Calculated properties

## O(2×2)/Ru(0001) surface with hcp-site O at 1/4 ML coverage, surface Ru atom (bonded to 9 Ru, and to Cl of the adsorbate; 1.2 Å below the adsorbate-free surface's top heavy atom; one of 2 alike) beside intact adsorbed TaCl5, adsorption density 0.99 nm⁻²
r2SCAN+rVV10 results
smallest bonded Ru–Ru distance: 2.59 Å
longest Ru-Ru bond distance: 2.73 Å
surface–adsorbate Ru–Cl bond length: 2.49 Å